First-principles data

At the HISS level, the actinium copper fluoride AcCuF$_6$ (C2/m, #12) (remark: doubtful) shows a harmonic average of the effective mass of holes over crystal directions of 2.337 m₀.